First-principles data

| compound | symmetry | system | functional | remark | result |
|---|---|---|---|---|---|
| the gas-phase abstraction Ru(PhEt)(chd) + F → Ru(cyclo[CH2CHCHCHCHCH])(PhEt) + HF | - | PhEt: ethylbenzene, chd: 1,3-cyclohexadiene | r2SCAN-D4//ωB97X-D3(BJ) | the same calculation in ωB97M-V missed its lab check on activation energies | activation enthalpy at 298 K (from separated reactants, doublet path) -188.7 kJ/mol |
| RuO(chd) adsorbed on Ru(10-15) precovered with 11.8 O per nm² | - | 1.35 nm² cell, chd: 1,3-cyclohexadiene | RPBE//rev-vdW-DF2 | the same calculation in rev-vdW-DF2 missed its lab check on clean surfaces; the layer rearranges into a higher form than its reference, and a lower one may exist; an adsorbed state may be short-lived; the search may have missed a lower arrangement of the layer | formation energy (against Ru(s), CH4(g), H2O(g) and H2(g)) 9.45 eV |
| HfO2:(Sr,Ta) in the polar Pca2₁ phase, on 6.25% and 12.5% of cation sites respectively | - | cell and ions relaxed to zero stress, single Hf26Ta4Sr2O64 SQS cell, single-domain state, 1 along the long axis, 3 along P measured from the fluorite phase | r2SCAN+rVV10 | not checked against measurements | piezoelectric constant d33 -0.9 pm/V; piezoelectric constant d31 -4.7 pm/V; piezoelectric constant d32 -2.3 pm/V; piezoelectric constant d15 -2.2 pm/V; piezoelectric constant d24 9.1 pm/V; piezoelectric constant d33,f of a clamped film (along c) -2.97 pm/V |
| gaseous Ag2(C10H19N2)2 in the saturated vapor over solid Ag2(C10H19N2)2 (C10H19N2 has SMILES CC(C)(C)N=C1CCC(C)(C)[N-]1) | - | P21/c molecular crystal with 2 formula units in the primitive unit cell | rev-vdW-DF2 | this method missed its lab check on differences between like compounds; melting and decomposition are ignored; this method overstates metal-organics' vapor pressures, on average over tenfold; a very soft mode may overstate the entropy and pressure; this functional's sublimation energies depend on the pseudopotentials | mole fraction (at the temperature where the vapor pressure is 1 Torr) 1 |
| surface reaction Al(C2H5)3(ads) → Al(C2H5)2(ads) + C2H5(ads) on Al/Rh-terminated RhAl(110) with preadsorbed Rh at a coverage of 15.8 nm⁻² | - | periodic surface cell of 1.01 square nanometres | harmonic transition-state theory on r2SCAN+rVV10//rev-vdW-DF2 | the same calculation in rev-vdW-DF2 missed its lab check on clean surfaces' barriers; may be too fast, as any rise to the separated fragments isn't counted | log10 of the reaction probability per collision from the gas (300 °C) 0.0 |
| a-In–Ga–Zn–O with cation ratio In:Ga:Zn = 1:1:2 | - | Ga atom (bonded to 4 O; 3.74 Å from the defect) at an O vacancy (charge 0; the missing O was bonded to 1 Ga and 3 Zn; nearest metals Ga at 1.4 Å, Zn at 1.7 Å, Zn at 1.7 Å, Zn at 2.3 Å and Zn at 3.3 Å) | HSE06 on r2SCAN geometries | such values missed their lab check; a learned potential made the glass | quadrupole coupling C_Q of ⁷¹Ga 22.8 MHz |
| Si2CN4 (silicon carbodiimide nitride) | Aea2 | bromine-for-nitrogen substitution (Br_N), lattice site of multiplicity 8 and Wyckoff letter b, bonded to 1 C, bond lengths averaging 1.21 Å | DFT-HSE06 | - | distance from the Br atom to its nearest neighbour, C (charge +2) 1.74 Å; displacement of the Br atom from the lattice site (charge +2) 1.66 Å; distance from the Br atom to its nearest neighbour, Si (charge 0) 2.17 Å; displacement of the Br atom from the lattice site (charge 0) 0.79 Å |
| alpha-Al2O3 | R-3c | C on Al's site next to Zn on Al's site, charge +2, spin 1, about C1 symmetry, nucleus: O with 4 Al at 1.88 to 2.05 Å, 4.48 Å from the atom with the most spin | DFT-HSE06 | the sign means little, as η is near 1 | quadrupole coupling eQVzz/h of ¹⁷O -1.25 MHz; field-gradient asymmetry η 0.90 |
| 3C-SiC | F-43m | Li on Si's site, charge -1, 2 unpaired electrons, no free-carrier scattering, 1e20 defects/cm³, 300 K, relaxation-time approximation | r2SCAN + T-matrix and Boltzmann transport | this method missed its lab check on dopants that give free carriers; the defect's scattering is probably a little low; leaves out scattering by the defect's spin or reorientation; may not be converged in the phonon mesh; rough, as its electronic state depends on the k-points | phonon frequency (below which 50% of the heat is carried) 2.7 THz; phonon mean free path (below which 50% of the heat is carried) 1000 nm |
| Ga3AlP4 | P-43m | nickel interstitial defect (Ni_i), ordered alloy | G0W0@r2SCAN + r2SCAN relaxation energies | a lower state may be missing; less sure for a partly filled d or f shell; not converged with the cell's size; not checked against measurements | transition level above valence band (+1/0) 0.81 eV |
| 3-atom Mg cluster on clean Si(100), p(2×2) asymmetric-dimer reconstruction | - | most stable configuration found, no reaction with the surface | r2SCAN+rVV10 | this method missed its lab check; may include a change of the surface itself | binding energy per atom against isolated adatoms (positive if bound) -0.17 eV; energy to detach one atom as an isolated adatom -0.36 eV |
| α-germanium(II) selenide | - | chromium interstitial defect (Cr_i) | r2SCAN+rVV10 | a lower state may be missing | local moment on the Cr atom (charge -1, in its PAW sphere) 2.87 μB |
| amorphous HfO2 with 6.7 F per nm² | - | surface Hf atom (bonded to 5 O and F, and to Cl of the adsorbate; 3.4 Å below the adsorbate-free surface's top heavy atom) beside intact adsorbed TaCl5, coverage 0.84 per nm² | r2SCAN ΔSCF on r2SCAN+rVV10 geometries | its lab check passed, but had no case like this; one small patch, and a learned potential made the glass; the surface is metastable, as it has a lower form; its calibration, in a metal, may not carry over; less sure for a transition metal in a compound | core-level Hf 4f7/2 binding energy (from the vacuum level of the adsorbate-free surface, calibrated to one measured line) 22.44 eV |
| bare Al(111) facet | - | reaction Cl* + SiH3* → SiH3Cl (ligand's removal by a reducing agent's fragment; following SiH3Cl → SiH3* + Cl*; the grafted Si is bonded to one Al of the surface), 1.10 nm² simulation cell | r2SCAN+rVV10 | not checked against measurements; its electronic state is in doubt | reaction energy (to the adsorbed products, before desorption) 0.41 eV; desorption energy of the gaseous product 0.25 eV |
| process e⁻ + Cr(CO)5(PH3) → Cr(CO)4(PH3)⁻ + CO (DEA, gas phase) | - | - | ωB97M-V//ωB97X-D3(BJ) | not checked against measurements | thermochemical threshold energy at 0 K 0.17 eV |
| β-Si3N4(0001) surface with NH2 and NH densities of 6.0 and 6.0 per nm², after 0.7 HF per nm² were adsorbed | - | reaction HF(g) → HF(surface, split or whole), in-plane supercell area: 1.50 nm2 | r2SCAN+rVV10 | not checked against measurements | mean reaction energy (from zero up to this coverage) -1.30 eV |
| vapor-phase ligand metathesis of WH3(O)F with SiH4 giving WH4(O) and SiH3F | - | - | transition-state theory with Eckart tunneling on CCSD(T)//ωB97X-D3(BJ) (ωB97X-V for some structures) | not checked against measurements; its basis overbinds saddles with such heavy atoms, so the barrier is probably too low | log10 of the rate constant in cm³ molecule⁻¹ s⁻¹ (100 °C, high-pressure limit) -21.2; log10 of the rate constant in cm³ molecule⁻¹ s⁻¹ (200 °C, high-pressure limit) -19.6; log10 of the rate constant in cm³ molecule⁻¹ s⁻¹ (300 °C, high-pressure limit) -18.5; log10 of the rate constant in cm³ molecule⁻¹ s⁻¹ (400 °C, high-pressure limit) -17.7 |
| Mo(110) covered by a half-monolayer O adlayer in threefold hollows, (2×1) periodicity | - | one impact of a neutral 35 eV Ar atom, θ_in = 0°, aimed 0.1 Å from the topmost atom, here O, along a line 0.10 Å from O 1.1 Å above the top and 1.65 Å from Mo in the top level, surface at 0 K, depth below the host's top atom, negative if above | r2SCAN molecular dynamics | one trajectory, not a mean | kinetic energy of the slab (at 1 fs) 0.00 eV; kinetic energy of the slab (at 6 fs) 0.00 eV; kinetic energy of the slab (at 11 fs) 0.05 eV; kinetic energy of the slab (at 16.1 fs) 1.28 eV; kinetic energy of the slab (at 23.1 fs) 9.44 eV; kinetic energy of the slab (at 52.8 fs) 21.08 eV |
| wurtzite gallium mononitride | P6_3mc | complex of a scandium-for-gallium substitution and a boron-for-gallium substitution (Sc_Ga–B_Ga), charge +1, spin 1/2, about Cs symmetry, nucleus: Ga with 4 N at 1.94 to 1.95 Å, 3.49 Å from the atom with the most spin | DFT-HSE06 | - | quadrupole coupling eQVzz/h of ⁶⁹Ga 1.97 MHz; field-gradient asymmetry η 0.51; net spin on the atom (in its Voronoi cell) -0.002 electrons; net s spin on the atom (in its PAW sphere) -0.001 electrons; net p spin on the atom (in its PAW sphere) -0.001 electrons |
| Ni solute atom in the Σ7 (321)/[-111] symmetric tilt GB in face-centred cubic Rh | - | one solute per 0.81 nm² of GB, occupying the most loosely packed Rh site | DFT-r2SCAN | this method missed its lab check | segregation energy from a substitutional site in bulk Rh (negative if bound) -0.07 eV |
| α-cristobalite SiO2(101) with 4.9 single silanols per nm² | - | surface O atom (bonded to H and Si, and to In of the adsorbate; level with the adsorbate-free surface's top heavy atom) beside the adsorbed product of the step O-InEt2* + O3 → O-InEt(OOOEt)* (earlier: InEt3 binds at O-H and loses Et as C2H6), coverage 0.61 per nm² | HSE06 ΔSCF on r2SCAN+rVV10 geometries | its lab check passed, but had no case like this; the product may have lower forms | core-level O 1s binding energy (from the vacuum level of the adsorbate-free surface, calibrated to one measured line) 539.29 eV; core-level O 1s binding-energy shift (relative to the substrate's own line) 1.34 eV |
| In2O3 with an amorphous structure | - | O atom (bonded to 4 In; 3.26 Å from the defect) at interstitial H (charge -1; as a hydroxyl; nearest metals In at 2.7 Å, In at 2.8 Å, In at 2.9 Å, In at 3.2 Å and In at 3.7 Å) | LAK on r2SCAN geometries | such values missed their lab check; a learned potential made the glass; metals trap two of the electrons, and in HSE06 such forms are almost never as stable as charge +1 | quadrupole coupling C_Q of ¹⁷O -3.71 MHz |
| 2H-molybdenum(IV) selenide | P6_3/mmc | iodine-for-selenium substitution (I_Se) | r2SCAN+rVV10 | - | distance from the I atom to its nearest neighbour, Mo (charge 0) 2.75 Å; displacement of the I atom from the lattice site (charge 0) 0.28 Å; distance from the I atom to its nearest neighbour, Mo (charge -1) 2.82 Å; displacement of the I atom from the lattice site (charge -1) 0.31 Å |
| reaction H2* → 2 H* on Ru/Si-terminated CsCl-type RuSi(110) precovered with 8.2 Cl per nm² | - | periodic surface cell of 0.97 square nanometres | harmonic transition-state theory on r2SCAN+rVV10//rev-vdW-DF2 | the same calculation in rev-vdW-DF2 missed its lab check on clean surfaces' barriers; the layer has a lower arrangement that the search missed; the surface itself rearranges; the search may have missed a lower arrangement of the layer | log10 of the reaction probability per collision from the gas (300 °C, if the layer doesn't block it) -6.6 |